Computed values

r2SCAN on HSE06 geometries gives substitutional Pd on the Al site (Pd_Al) in aluminum nitride (AlN) (charge +2, spin 1/2, about Cs symmetry, nucleus: Al with 4 N at 1.86 to 1.95 Å, 3.21 Å from the atom with the most spin, mean of 2 alike) an aluminum-27 nuclear quadrupole coupling eQV_zz/h of 6.57 MHz and a Voronoi spin population of the atom of 0.005 electrons.

DD-PBE0 on HSE06 geometries gives the Zr–C complex (Zr_Al–C_O) in alpha-alumina (charge 0, spin 1/2, about C1 symmetry, nucleus: Al with 6 O at 1.85 to 1.98 Å, 4.56 Å from the atom with the most spin) an aluminum-27 nuclear quadrupole coupling eQV_zz/h of 2.20 MHz and a Voronoi spin population of the atom of 0.003 electrons.